DFT results

Task: estimate the an independent-particle absorption spectrum (r2SCAN, shifted to HSE06's gap) result for G-La2Si2O7 (gap: HSE06, wavelength: 265, thickness: 500).
Answer: computed optical absorption edge minus bandgap 0.12 eV, refractive index at 265 nm 1.85 and birefringence Δn at 265 nm 0.005
Experimentally, La2Si2O7 (phase not stated) has a refractive index of 1.762 (at 589 nm, greatest principal value).